Simulation summary

Crystal, Case, Theory, Remark, Binding energy (positive if bound) relative to 2 separate atoms of interstitial F 4.1 Å into the amorphous Al2O3 (Fermi level at mid-gap of monolayer WSe2) [eV], Binding energy (positive if bound) relative to 2 separate atoms of interstitial F 4.1 Å into the amorphous Al2O3 (Fermi level at the CBM of monolayer WSe2) [eV]
an O vacancy with added 2 F near the interface of amorphous Al2O3 on monolayer WSe2, 1.7 Å into the amorphous Al2O3 from interface 1, HSE06+D3(BJ), one site in one model; not checked against measurements, 4.27, 2.52